First-principles data

We ran the study of a defect (r2SCAN+rVV10, against HSE06's band edges) on Mn_{In} in Cu₂InAlTe₄ (space group I4̄) and found that its defect formation enthalpy at mid-gap E_F under the growth conditions most favourable to the defect is -0.22 eV.